Simulation summary

Crystal; Symmetry; System; experiment; Theory; Remark; Result
CaF2-type NiSi₂; -; (311)-oriented surface, 4.9 Å film; NiSi2 (Fm-3m): work function 5.03 eV; r2SCAN+rVV10; -; work function 4.93 eV
La2Ni3RhGe4; C222; -; -; optB88-vdW; -; density of states within about 0.4 eV of the Fermi level 0.652 states/eV per atom
In₂Al; Fddd, orthorhombic; (010)-oriented surface, 4.8 Å film; -; PBEsol; -; density of states within about 0.2 eV of the Fermi level 0.563 states/eV per atom
Zr₂Ge; P31m, trigonal; neutral germanium monovacancy (site 2 of 2), 27-atom cell, Ge-rich; -; r2SCAN; -; formation energy 4.01 eV
Rb₂PoBr₆; Fm-3m, cubic; tellurium substituting for polonium, 1 in 4; -; LDA; doubtful: it includes the strain energy of another functional's geometry; substitution energy 0.35 eV
Mg₄CdTe₅; R3m, rhombohedral; (11-20)-oriented surface, 4.6 Å film; -; PET-MAD-S 1.6 (machine-learned potential); -; surface energy 0.30 J/m2
wolframite-type InVO₄; -; phosphorus substituting for oxygen (2-fold site), 6.25% P; -; HSE06; -; "calculated gap between filled and empty levels 1.809 eV; net spin moment of the cell 1 μB; largest spin moment on one atom 0.981 μB"
In₂GaSe₃; C2/m, monoclinic; neutral gallium on the indium site (next to 1 In and 3 Se), 36-atom cell, from the pure elements; -; rVV10; -; formation energy -0.08 eV
Nb₃W₃Al₂; R32, rhombohedral; -; -; PET-OMAD-S (machine-learned potential); -; volume 16.1 Å³/atom
LuYO₄; Cm, monoclinic; -; -; MACE-MPA-0 (machine-learned potential); without LO-TO splitting; highest zone-center phonon 888 cm-1
MgAgSn; F-43m, cubic; -; -; LAK; -; density of states within about 0.4 eV of the Fermi level 0.343 states/eV per atom
HfZr₂N; Immm, orthorhombic; (010)-oriented surface, 8.8 Å film; -; PBEsol; -; work function 3.51 eV
MoIr₂; Pnma, orthorhombic; (100)-oriented surface, 7.1 Å film; -; PBEsol; -; surface energy 3.31 J/m2
Mg₁₄GaSn; P-6m2, hexagonal; neutral nitrogen in an interstitial position, 32-atom cell; -; LDA; -; density of states within about 0.4 eV of the Fermi level 0.368 states/eV per atom
WRhPt; Imm2, orthorhombic; (100)-oriented surface, 5.5 Å film; -; r2SCAN; -; work function 4.64 eV
TaNbRu₃; Cmcm, orthorhombic; -; -; r2SCAN; -; volume 15.7 Å³/atom
V₂Pd; Fd-3m, cubic; neutral nitrogen in an interstitial position, 24-atom cell, Pd-rich; -; LDA; doubtful: it includes the strain energy of another functional's geometry; formation energy -1.17 eV
AgCuAl₄; P3m1, trigonal; neutral silver on the aluminum site (site 4 of 4), 24-atom cell, from the pure elements; -; PET-OMAD-S (machine-learned potential); -; formation energy 0.13 eV
Nb₂CN; Cmc2₁, orthorhombic; neutral nitrogen monovacancy, 32-atom cell, from the pure elements; -; r2SCAN+SOC; doubtful: it includes the strain energy of another functional's geometry; formation energy 3.59 eV
wurtzite MgSe; P6₃mc, hexagonal; bismuth substituting for magnesium, 1 in 24; -; HSE06; -; substitution energy 3.91 eV
Sn4SeS3; P1; -; -; r2SCAN+rVV10; -; formation energy -0.53 eV/atom
Ba₂AuTe₂F₂; P-4m2, tetragonal; iodine substituting for tellurium, 1 in 8; -; optB88-vdW; -; density of states within about 0.4 eV of the Fermi level 0.375 states/eV per atom
FrCuO; Cmcm, orthorhombic; (100)-oriented surface, 9.1 Å film; -; MS0; -; electron affinity 1.54 eV
HfAu; Pmma, orthorhombic; -; -; PBEsol; -; volume 18.7 Å³/atom
Ge₃AsP₂; C2/m, monoclinic; indium substituting for germanium (next to 1 Ge and 3 P), 1 in 18; -; r2SCAN+D3(BJ); -; "calculated widest gap near the Fermi level 0.541 eV; calculated gap between filled and empty levels 0.000 eV"
TiCo₃; -; slab model of the (0001) surface, about 8 Å thick, with Mn for the outermost Ti; -; WC; -; "density of states within about 0.2 eV of the Fermi level 1.275 states/eV per atom; spin polarisation near the Fermi level -10.63 %; largest spin moment on one atom 2.001 μB"
TiMoSe₄; Cm, monoclinic; two-dimensional (2D) nanosheet, 4 layers; -; LDA; -; work function 5.92 eV
CoPt2; Cmcm; (001) surface, 3.8 Å film; -; PBEsol+SOC; -; magnetic moment 0.90 μB/atom
Zr₂SbO₂; Fmmm, orthorhombic; -; -; PBEsol; doubtful: it relaxed to a cell whose proportions differ from the given one's by over 8%; calculated band gap 0.00 eV
TiTcCoSn; F-43m; -; -; MACE-MPA-0 (machine-learned potential); -; lowest optical phonon at the zone centre (negative if imaginary) 206.3 cm⁻¹
YPd₂Si₂; I4/mmm, tetragonal; (100)-oriented surface, 12.3 Å film; -; PBEsol; -; density of states within about 0.2 eV of the Fermi level 0.611 states/eV per atom
Hf₄ZrSe₁₀; C2/m, monoclinic; neutral hafnium monovacancy (site 2 of 2), 45-atom cell; -; r2SCAN+D3(BJ)-ATM; doubtful: the moment doesn't fit the electron count, so bands are partly filled on this k-mesh; "net spin moment of the cell 1.075 μB; largest spin moment on one atom 0.175 μB"